| compound | symmetry | functional | ΔH_f [eV/atom] |
|---|---|---|---|
| NaSr4GdYAl(BO3)6 | P1 | r²SCAN | -3.08 |